Computed values

| formula | symmetry | system | method | remark | result |
|---|---|---|---|---|---|
| L12 FeNi3 | - | dilute Rh dopant | r²SCAN | it replaces Ni; with a chemical potential of -0.16 eV for the replaced atom | enthalpy of solution from the pure element -0.12 eV |
| hexagonal BN | - | interstitial S diffusion, -2 charge state | CCSD(T) embedded in RPA+ | this method missed its lab check | ΔE_m for migration in the (0 0 1) plane 0.85 eV |
| Cu0.254Pt0.746 | Fm-3m | chemically disordered alloy | r²SCAN | - | enthalpy of formation -0.09 eV atom⁻¹ |
| (001) Hf4Al11Si surface | Pmmm | top layer HfAl, then 2 Al | r²SCAN | - | work function φ 4.15 eV |
| (10-1) BiAsTe3 surface | P21/m | top layer 2 Te, then As, from the bulk band edges | r²SCAN+rVV10 | - | ionization potential 5.14 eV |
| CaPdIn4 | Cmcm | (010) surface, ending in half a plane of In over In | r²SCAN | - | E_surf 0.81 J/m^2 |
| 2H-WSe2 | P63/mmc | interstitial Ti | r²SCAN+rVV10 with HSE06 band edges | further charges may be stable | ZPL energy for hole capture by the +1 charge state 0.88 eV; relaxation energy E_rel (hole capture, initial charge +1) 0.06 eV; emission peak energy for radiative hole capture in charge state +1 0.82 eV; 300 K emission peak width (FWHM) for capture of a VBM hole by the +1 charge state 0.13 eV |
| La10S19 | P42/n | (001) surface, ending in 2 S over S, from the bulk band edges | HSE06 | - | ionization potential 5.94 eV |
| Mn3Fe8Si5 | Pm-3m | neutral Mn vacancy, Mn-rich | r²SCAN | ends as Fe on Mn's site beside a vacancy of Fe | ΔE_f 1.35 eV |
| Rb2VO(P2O7) | P212121 | (001) slab, top layer O, then O and O, from the bulk band edges | r²SCAN+U | - | E_vac − E_CBM 2.82 eV |
| (100) CaMgAg surface | Pnma | top layer Ca, then Mg | r²SCAN | - | work function φ 2.81 eV |
| MgHgO2 | R-3m | Li replacing Mg | HSE06 | further charges may be stable | acceptor level (0/-1) above E_v 0.66 eV; acceptor level (0/-1) below E_c 2.55 eV |